DD-r2SCAN gives the (Sn_Ga–Vac_N) defect complex in α-GaN (net spin 1 μB at charge +1 and 0 μB at charge 0) a mass-weighted lattice relaxation ΔQ between the +1 and 0 charge states of 3.71 amu^½ Å and a peak atomic displacement for the +1/0 charge-state pair of 0.25 Å.
DD-r2SCAN gives F on O's site in HfO2 (Pca21) (on the O site with 3 Hf neighbours at a mean 2.10 Å, net spin 1 μB at charge 0 and 0 μB at charge -1, in a metastable form at charge 0) (remark: one charge is never the lowest (negative U)) a mass-weighted lattice relaxation ΔQ between the 0 and -1 charge states of 5.62 amu^½ Å and a peak atomic displacement for the 0/-1 charge-state pair of 0.45 Å.
DFT-r2SCAN predicts that a Fe_i center in 4H-SiC (net spin 2 μB at charge +2 and 3 μB at charge +1, in a metastable form at charge +2) (remark: a lower electronic state was found) has a mass-weighted lattice relaxation ΔQ between the +2 and +1 charge states of 1.07 amu^½ Å and a peak atomic displacement for the +2/+1 charge-state pair of 0.10 Å.
DD-r2SCAN gives a vacancy of O in monoclinic ZrO2 (P21/c) (on the O site with 3 Zr neighbours at a mean 2.09 Å, net spin 0 μB at charge +2 and 1 μB at charge +1) a mass-weighted lattice relaxation ΔQ between the +2 and +1 charge states of 2.62 amu^½ Å and a peak atomic displacement for the +2/+1 charge-state pair of 0.20 Å.
DFT-r2SCAN gives a Pd_Si center in c-Si (net spin 0 μB at charge +2 and 1 μB at charge +1) (remark: one charge would lose its carrier to a band) a mass-weighted lattice relaxation ΔQ between the +2 and +1 charge states of 1.93 amu^½ Å and a peak atomic displacement for the +2/+1 charge-state pair of 0.12 Å.
DD-r2SCAN predicts that Se on O's site in α-Al2O3 (R-3c) (net spin 0 μB at charge +6 and 1 μB at charge +5) (remark: it has rearranged away from the named sites; an unsure charge correction) has a mass-weighted lattice relaxation ΔQ between the +6 and +5 charge states of 4.41 amu^½ Å and a peak atomic displacement for the +6/+5 charge-state pair of 0.62 Å.
DD-r2SCAN predicts that a C_O center in beta-Ga2O3 (on the O site with 3 Ga neighbours at a mean 1.91 Å, net spin 1 μB at charge +3 and 0 μB at charge +2, in a metastable form at charge +2) (remark: it has rearranged away from the named sites; one charge is never the lowest (negative U)) has a mass-weighted lattice relaxation ΔQ between the +3 and +2 charge states of 4.31 amu^½ Å and a peak atomic displacement for the +3/+2 charge-state pair of 0.34 Å.
DFT-HSE06 gives interstitial-type H defect near the boundary of non-crystalline Al2O3 on non-crystalline SiO2 (5.1 Å into the amorphous SiO2 from interface 1, bonded to 1 O at charge +1, bonded to 1 Si at charge -1) (remark: one site in one model; a metastable level; its depth differs with its charge; this method missed its lab check; includes rebonding) a 1D configuration coordinate offset ΔQ, charge states +1/0 of 12.7 amu^½ Å.
DFT-HSE06 gives an O_i center in alpha-quartz SiO2 (net spin 0 μB at charge 0 and 1 μB at charge -1) a mass-weighted lattice relaxation ΔQ between the 0 and -1 charge states of 5.71 amu^½ Å and a peak atomic displacement for the 0/-1 charge-state pair of 0.59 Å.
DFT-r2SCAN predicts that a Vac_Si center in hafnon (HfSiO4) (net spin 1 μB at charge -1 and 2 μB at charge -2, in a metastable form at charge -2) (remark: one charge is never the lowest (negative U); a lower electronic state was found) has a mass-weighted lattice relaxation ΔQ between the -1 and -2 charge states of 3.46 amu^½ Å and a peak atomic displacement for the -1/-2 charge-state pair of 0.17 Å.
DFT-r2SCAN gives Hf on Si's site in β-Si3N4 (P63/m) (net spin 0 μB at charge 0 and 1 μB at charge -1) a mass-weighted lattice relaxation ΔQ between the 0 and -1 charge states of 2.41 amu^½ Å and a peak atomic displacement for the 0/-1 charge-state pair of 0.14 Å.
HISS gives the (Vac_O–H_i) defect complex in bixbyite In2O3 (net spin 0 μB at charge +3 and 1 μB at charge +2) (remark: one charge is never the lowest (negative U); the pair isn't bound at some charges) a mass-weighted lattice relaxation ΔQ between the +3 and +2 charge states of 2.67 amu^½ Å and a peak atomic displacement for the +3/+2 charge-state pair of 0.13 Å.
DFT-r2SCAN predicts that interstitial Ti in diamond-cubic Ge (Fd-3m) (net spin 2 μB at charge +2 and 3 μB at charge +1) (remark: one charge would lose its carrier to a band) has a mass-weighted lattice relaxation ΔQ between the +2 and +1 charge states of 1.53 amu^½ Å and a peak atomic displacement for the +2/+1 charge-state pair of 0.08 Å.
DFT-HSE06 predicts that V_Si near the SiO2/Si(001) interface, model 3 (0.6 Å into the Si from interface 2, at a site bonded to 2 O + 2 Si) (remark: one site in one model; one charge is only metastable; includes a wider rearrangement of the stack; not converged with the cell's size; this method missed its lab check; includes rebonding) has a 1D configuration coordinate offset ΔQ, charge states 0/-1 of 8.3 amu^½ Å.
DD-r2SCAN gives Al on La's site in hexagonal La2O3 (P-3m1) (net spin 0 μB at charge 0 and 1 μB at charge -1) (remark: depends on the cell's size) a mass-weighted lattice relaxation ΔQ between the 0 and -1 charge states of 2.94 amu^½ Å and a peak atomic displacement for the 0/-1 charge-state pair of 0.15 Å.
DD-r2SCAN gives the (Sn_In–Vac_O) defect complex in monoclinic ZnGaInO4 (P2/m) (with its cations ordered, on the In site with 6 O neighbours at a mean 2.19 Å and the O site with 3 In + 1 Zn neighbours at a mean 2.12 Å, net spin 1 μB at charge +2 and 0 μB at charge +1) (remark: one charge is never the lowest (negative U); the pair isn't bound at some charges) a mass-weighted lattice relaxation ΔQ between the +2 and +1 charge states of 3.62 amu^½ Å and a peak atomic displacement for the +2/+1 charge-state pair of 0.23 Å.
HISS predicts that a Vac_Si center in zinc-blende SiGe (an ordered alloy, net spin 2 μB at charge 0 and 3 μB at charge -1, in a metastable form at charge 0) (remark: the spin is unsure) has a mass-weighted lattice relaxation ΔQ between the 0 and -1 charge states of 2.19 amu^½ Å and a peak atomic displacement for the 0/-1 charge-state pair of 0.11 Å.